First-principles data

According to ωB97X-D3(BJ), the product-side complex on the gas-phase ligand-exchange pathway from RuOF₄ + Al(CH₃)₃ to RuO(CH₃)F₃ + Al(CH₃)₂F (singlet state) has a Al-F distance (bond that the reaction forms) of 1.78 Å and a Al-F Mayer bond order (bond that the reaction forms) of 0.63.
According to ωB97X-D3(BJ), an intermediate species in the vapor-phase ligand exchange of IrF₆ with Al(C₂H₅)₃ producing Ir(C₂H₅)F₅ and Al(C₂H₅)₂F (quartet, whose only reacting bonds are the old Ir-F and the new Al-F) has a Al-F distance (bond that the reaction forms) of 1.81 Å and a Al-F Mayer bond order (bond that the reaction forms) of 0.70.
According to ωB97X-V, an intermediate of the gas-phase ligand exchange MoOF4 + Al(CH3)3 → MoO(CH3)F3 + Al(CH3)2F (singlet, with both the old and the new bonds) has a Al-F distance (bond that the reaction forms) of 1.84 Å and a Al-F Mayer bond order (bond that the reaction forms) of 0.49.
At the ωB97X-D3(BJ) level, an intermediate species in the vapor-phase ligand exchange of BF₃ with AlCl₃ producing BClF₂ and AlCl₂F (singlet, with both the reactant and the product bonds) shows a Al-F distance (bond that the reaction forms) of 1.85 Å and a Al-F Mayer bond order (bond that the reaction forms) of 0.56.
According to ωB97X-D3(BJ), the first-order saddle point on the gas-phase ligand-exchange pathway from RhF₆ + Al(CH₃)₃ to Rh(CH₃)F₅ + Al(CH₃)₂F (quartet path, step 2 of 2) has a Al-F distance (bond that the reaction forms) of 1.78 Å and a Al-F Mayer bond order (bond that the reaction forms) of 0.61.
At the ωB97X-D3(BJ) level, the reactant complex of the gas-phase ligand exchange RhF6 + AlH3 → RhHF5 + AlH2F (quartet) shows a Al-F distance (bond that the reaction forms) of 1.76 Å and a Al-F Mayer bond order (bond that the reaction forms) of 0.78.
According to ωB97X-D3(BJ), the first-order saddle point on the gas-phase ligand-exchange pathway from TiF₄ + Al(C₂H₅)₃ to Ti(C₂H₅)F₃ + Al(C₂H₅)₂F (singlet PES, step 2/2) has a Al-F distance (bond that the reaction forms) of 1.72 Å and a Al-F Mayer bond order (bond that the reaction forms) of 0.78.
At the ωB97X-D3(BJ) level, the product-side complex on the gas-phase ligand-exchange pathway from MoO₂F₂ + AlH(CH₃)₂ to MoH(O)₂F + Al(CH₃)₂F (singlet state) shows a Al-F distance (bond that the reaction forms) of 1.80 Å and a Al-F Mayer bond order (bond that the reaction forms) of 0.62.
At the ωB97X-D3(BJ) level, the product-side complex on the gas-phase ligand-exchange pathway from SiF₄ + Al(C₂H₅)₃ to SiF₃CH₂CH₃ + Al(C₂H₅)₂F (singlet state) shows a Al-F distance (bond that the reaction forms) of 1.69 Å and a Al-F Mayer bond order (bond that the reaction forms) of 0.93.
At the ωB97X-D3(BJ) level, the product-side complex on the gas-phase ligand-exchange pathway from GaF₃ + Al(CH₃)₂Cl to GaClF₂ + Al(CH₃)₂F (singlet state) shows a Al-F distance (bond that the reaction forms) of 1.86 Å and a Al-F Mayer bond order (bond that the reaction forms) of 0.55.
At the ωB97X-D3(BJ) level, gaseous AlF(NH2) (name: amidofluoroaluminium) shows a Al-F distance of 1.664 Å, a Al-N distance of 1.769 Å and a F-Al-N angle of 117 degrees.
According to ωB97X-V, the product-side complex on the gas-phase ligand-exchange pathway from WOF₄ + AlH(CH₃)₂ to WH(O)F₃ + Al(CH₃)₂F (singlet state) has a Al-F distance (bond that the reaction forms) of 1.80 Å and a Al-F Mayer bond order (bond that the reaction forms) of 0.65.